Calculations on the recoil ejection of SiCl from the surface of Cl-modified Si(100) (6.8 Cl atoms/nm² added to the clean p(2×2) buckled-dimer surface) (kick along the outward normal to the group SiCl as a whole, which has 3 Si-Si bonds to the surface and whose Si lies 1.94 Å below the highest atom, 1.18 nm² cell at 0 K, one trajectory after a recoil of 9.526 eV) with r²SCAN molecular dynamics yield a force pulling the SiCl back (at 9.72 fs) of 3.42 eV/Å, a force pulling the SiCl back (at 20.2 fs) of 4.70 eV/Å, a force pulling the SiCl back (at 33.85 fs) of 3.85 eV/Å, a force pulling the SiCl back (at 50.62 fs) of 1.79 eV/Å, a force pulling the SiCl back (at 69.29 fs) of 1.45 eV/Å and a force pulling the SiCl back (at 91.63 fs) of 1.03 eV/Å.